Computed values

optB88-vdW on rev-vdW-DF2 geometries run on bare (-111)-oriented monoclinic ZrO₂ surface, ordered monolayer of the carboxylic acid C13H10O2 (R-COOH → RCOO* + H*, R = biphenyl-4-yl, H* on a surface anion), 4.51 molecules/nm², 2 per cell (remark: this kind of calculation missed its lab check; such changes were mostly too negative) finished: coating-induced vacuum level shift without band bending = -1.98 eV
DD-PBE0 on HSE06 geometries run on rock salt magnesium monoxide, Sc_Mg-Ti_Mg associate, charge 0, spin 3/2, about C2v symmetry, nucleus: O with 5 Mg at 2.09 to 2.14 Å and 1 Sc at 2.13 Å, 3.55 Å from the atom with the most spin, mean of 2 alike finished: isotropic hyperfine parameter a for ¹⁷O = -0.66 MHz, anisotropic part b of the ¹⁷O hyperfine interaction (A∥ = a_iso + 2b) = -0.46 MHz, quadrupolar coupling constant χ of oxygen-17 = 0.54 MHz, Voronoi atomic spin population ρ = 0.012 electrons
HSE06 + transition-state theory with a kT/h prefactor run on a Si dangling bond (backed by three C) near the interface of SiO2 on 4H-SiC(11-20), 0.8 Å into the 4H-SiC from interface 1, total charge 0, reaction: Si-H + H2O → Si-OH + H2 (remark: one path at one site in one model; more than one step, with one saddle converged; the reactants have a lower arrangement; not checked against measurements) finished: base-10 logarithm of the zero-point-corrected forward rate in s⁻¹ at 125 °C = -5.2, base-10 logarithm of the zero-point-corrected forward rate in s⁻¹ at 400 °C = 2.5
HSE06 on r²SCAN geometries run on an extra Ga atom in amorphous Y2O3, mean over cells' lowest sites (remark: not checked against measurements; a learned potential made the glass) finished: charge-state transition level (+1/0) referenced to the VBM = 4.33 eV
ωB97M-V//r²SCAN+rVV10 run on bulk solid HfF₄ in C2/c, etch reaction HfF4(s) + 4 H2O(g) → Hf(OH)4(g) + 4 HF(g) (remark: only r2SCAN+rVV10 has a lab check's verdict) finished: overall energy of reaction per atom etched = 4.89 eV
RPBE//rev-vdW-DF2 run on Mo(cyclo[CCHCHCHCHCH]) adsorbed on Mo(321) precovered with 7.2 C per nm², 1.11 nm² cell (remark: the same calculation in rev-vdW-DF2 missed its lab check on clean surfaces; the surface itself rearranges; the layer rearranges into a higher form than its reference, and a lower one may exist; an adsorbate's ring lies on the surface, and has nearly left its metal) finished: adsorption energy difference from the bare surface (positive if weaker) = -0.40 eV
r2SCAN run on amorphous In-Ga-O with In:Ga = 3:1, O atom (bonded to 4 In; 2.86 Å from the defect) at interstitial H (charge -1; as H on metal; nearest metals In at 1.8 Å, In at 2.1 Å, In at 2.8 Å, In at 2.9 Å and In at 3.5 Å) (remark: such values missed their lab check; a learned potential made the glass; usually not the lowest form at this charge) finished: nuclear quadrupole coupling constant C_Q of ¹⁷O = 1.82 MHz, quadrupole asymmetry parameter η = 0.18
HSE06 run on 4H-SiC in P63mc, Ga on Si's site next to vanadium (V, which isn't a vacancy) on Si's site, 4H polytype, charge -1, spin 1/2, on the hexagonal site of Si and the quasi-cubic site of Si, about Cs symmetry, nucleus: V with 4 C at 1.92 to 1.98 Å, part of the defect and with the most spin (remark: transition-metal guests' couplings missed their lab check; the orbital term is left out, and may be large) finished: weakest principal component of the vanadium-51 hyperfine coupling = 28.5 MHz, second-strongest principal component of the vanadium-51 hyperfine coupling = 30.1 MHz, principal ⁵¹V hyperfine coupling constant of largest magnitude = -252 MHz, core-polarization contribution to the isotropic ⁵¹V hyperfine coupling constant = -252 MHz
ωB97M-V/SMD//B3LYP-D4 run on third transition state in the aqueous cleavage of the Si-N bond of Si(SiH3)2(NH2)-NHSiH3 (a cluster model of silicon-rich nitride) by OH⁻, 3 further explicit waters, etchant at 1 mol/L, associative path; at this point: Si-O forms finished: Wiberg bond index of the Si–N bond to the leaving group = 0.70, net atomic charge of the silicon centre from intrinsic atomic orbitals = 1.11 e, intrinsic atomic orbital (IAO) charge of the departing nitrogen = -1.18 e, Wiberg bond index of the forming Si–O bond = 0.11
DD-RSH-CAM run on α-As2Te3 in C2/m, Ti on As's site, on the 4i site with 6 Te neighbours at a mean 2.87 Å finished: closest titanium–tellurium distance, charge state +1 = 2.67 Å, distance of the Ti atom from the lattice site, charge +1 = 0.08 Å, closest titanium–tellurium distance, charge state 0 = 2.80 Å, distance of the Ti atom from the lattice site, charge 0 = 0.15 Å
r2SCAN run on Al₂O₃/GaN(0001) with Al_Ga near the interface, 3.5 Å deep in GaN from interface 1, the Ga-polar (0001) face of GaN in contact with Al₂O₃, 4-fold N coordinated (remark: one site in one model; shallow levels aren't counted) finished: charge state stable throughout the band gap of GaN = 0.00 e
PBEsol run on hydroxylated α-cristobalite SiO₂(101) (single silanols, 4.9 OH/nm²), band of the Si-O stretch of OH bonded to Si (mixed with the bend of OH bonded to Si; motion of the slab's own bonds; 7 modes per cell) at the reacting site before the step O-SiMe3* + BCl3 → O-BCl2* + SiMe3Cl (earlier: SiMe3(NMe2) binds at O-H and loses NMe2 as HNMe2), lateral cell size 1.6 nm² finished: average interatomic distance in the bonds that stretch = 1.641 Å